Crystal & Symmetry & System & Method & Remark & Result \\
\hline
STO & - & germanium hopping between interstitial positions, tetragonal, q = +4 & RPA+ on r²SCAN's orbitals & this method missed its lab check & migration barrier (in all three dimensions) 0.83 eV \\
barium magnesium niobate & P$\bar{3}$m1, No. 164 & hydrogen interstitial (H$_\text{i}$) & r²SCAN with HSE06 band edges & further charges may be stable & transition level above valence band (+1/0) 3.80 eV; transition level below conduction band (+1/0) 0.47 eV \\
Cd$_{4}$TeSe$_{3}$ & R3m, No. 160 & tellurium-on-cadmium antisite (Te$_\text{Cd}$), 3a position (0, 0, 0.49), optimal growth conditions for forming this defect & r²SCAN+rVV10 with HSE06 band edges & further charges may be stable & formation energy with Fermi level in mid gap 1.75 eV \\
gallium aluminum telluride Ga$_{2}$AlTe$_{3}$ & C2/m, No. 12 & - & r²SCAN+rVV10 & - & calculated layer band gap 1.92 eV; calculated layer band gap with spin-orbit coupling 1.85 eV \\
zincblende boron nitride & - & vacancy–hydrogen complex (V$_\text{N}$–H$_\text{i}$) & HSE06 & v_N–H_i(-1) can rearrange into a lower defect; v_N–H_i can rearrange into a lower defect & net spin moment (charge -1) 1 μB \\
Ba-Fe-Al compound BaFe$_{2}$Al$_{9}$ & P6/mmm, No. 191 & (0001) surface, outermost layer a half-occupied layer of Al, subsurface BaFe$_{2}$Al$_{3}$ & r2SCAN & - & surface energy 1.54 J/m² \\
monoclinic hafnia & - & calcium–sulfur complex (Ca$_\text{Hf}$–S$_\text{O}$) & HSE06 & the host may rearrange around Ca_Hf–S_O(+6); Ca_Hf–S_O(+6) may not be converged & metastable transition level above valence band (+6/+5) 0.77 eV; metastable transition level below conduction band (+6/+5) 4.92 eV \\
strontium bismuth oxide SrBiO$_{3}$ & P2$_{1}$/c, No. 14 & vacancy-mediated strontium self-diffusion, ion charge: 2, path: the easiest that leads in all three directions & r²SCAN on a learned potential's paths & - & migration barrier in all three directions 2.23 eV \\
barium silver sulfide BaAg$_{2}$S$_{2}$ & P$\bar{3}$m1, No. 164 & sulfur vacancy (V$_\text{S}$), in the growth regime where the defect forms most readily & r²SCAN with HSE06 band edges & further charges may be stable & formation energy with Fermi level at valence band top (charge +2) 0.34 eV; formation energy with Fermi level at valence band top (charge +1) 1.63 eV; formation energy with Fermi level at valence band top (charge 0) 2.32 eV \\
LiNbO3-type lithium tantalate & - & gadolinium incorporated on the lithium sublattice (Gd$_\text{Li}$) & HSE06 & further charges may be stable; 4f levels left out & transition level above valence band (+2/+1) 4.76 eV; transition level below conduction band (+2/+1) 0.65 eV \\
gamma-Mg$_{17}$Al$_{12}$ & - & dilute Mn dopant & r2SCAN & it replaces Al & heat of solution at saturation 0.96 eV; change of volume -3.1 Å³ per solute atom; solute moment 3.7 μB \\
AgCuCdGeSe4 & I-4 & F on Se's site & DD-RSH-CAM & - & transition level above valence band (+1/0) 1.12 eV; transition level below conduction band (+1/0) 0.00 eV \\